{"compound": "L10 PdPt", "space_group": "P4/mmm", "system": "neutral Pd vacancy, 32-atom cell", "method": "r²SCAN", "remark": "doubtful", "density of electronic states g(E) within roughly 0.4 eV on either side of the Fermi level [states/eV per atom]": 1.442}
{"compound": "MoWS₂Te₂", "space_group": "Cm", "method": "PBE+D3(BJ)", "frequency of the lowest Γ-point optical mode (negative values denote imaginary frequencies) [1/cm]": 97.15}
{"compound": "tripotassium phosphide (K₃P)", "space_group": "P6₃/mmc", "system": "(0001) slab, 5.1 Å thick", "method": "HSE06@PBE", "conduction band minimum below the vacuum level [eV]": 1.73}
{"compound": "GeAsSe", "space_group": "Pnna", "system": "sheet, 1 layer", "method": "HSE", "theoretical energy gap [eV]": 2.78}
{"compound": "Cd₄PbS₅ (010) surface", "space_group": "C2/m", "system": "3.9 Å thick", "method": "r²SCAN", "surface energy [J m-2]": 0.40}
{"compound": "HfSiC₂", "space_group": "R3m", "system": "neutral missing Hf atom, simulation box of 28 atoms", "method": "GGA-PBEsol", "mean outward NN displacement Δr around the defect [angstrom]": -0.036, "maximum host-atom displacement [angstrom]": 0.211}
{"compound": "Al₃ZnC₃ (112̄0) surface", "space_group": "R3m", "system": "8.4 Å thick", "method": "LDA", "density of electronic states g(E) within roughly 0.2 eV on either side of the Fermi level [states/eV per atom]": 0.381}
{"compound": "hcp copper (0001) surface", "system": "4.1 Å thick", "method": "revPBE", "density of electronic states g(E) within roughly 0.2 eV on either side of the Fermi level [states/eV per atom]": 0.353}
{"compound": "GaPN₂O", "space_group": "Cm", "method": "MACE-MPA-0 (machine-learned potential)", "formation energy per atom [eV per atom]": -0.90}
{"compound": "GeSi₂N₄", "space_group": "Pm", "system": "S dopant on a N site (site 4 of 8), on 1 of 16 sublattice sites", "method": "GGA-PBEsol", "remark": "doubtful: it includes the strain energy of another functional's geometry", "energy of substitution [eV]": 4.44}
{"compound": "La₄SeSO₁₂", "space_group": "C2", "method": "AM05", "conduction-band effective mass [m₀]": 1.28}
{"compound": "niobium mononitride (NbN)", "system": "(112̄0)-oriented film, approximately 9 Å thick", "method": "LDA", "density of electronic states g(E) within roughly 0.2 eV on either side of the Fermi level [states/eV per atom]": 0.562}
{"compound": "InTe", "space_group": "Fm-3m", "system": "(001) surface, 15.7 Å film", "method": "revPBE", "surface energy [J m-2]": 0.12}
{"compound": "PdFeZrSi₂", "space_group": "I4̄m2", "method": "PBE+rVV10L", "remark": "doubtful: it includes the strain energy of another functional's geometry", "formation energy per atom [eV per atom]": -0.70}
{"compound": "rutile-type zirconium oxide", "method": "GGA-PBE", "a [angstrom]": 4.903, "cell length c [angstrom]": 3.266, "crystal density [g/cc]": 5.212, "mean nearest-neighbour (NN) spacing [angstrom]": 2.117, "shortest interatomic distance [angstrom]": 2.117, "experiment": "ZrO2 (monoclinic baddeleyite, P21/c): density 5850 kg/m³ (298 K)"}
{"compound": "sinoite (disilicon dinitride oxide)", "system": "(110) slab, 9.4 Å thick", "method": "HSE", "conduction band minimum below the vacuum level [eV]": 2.52}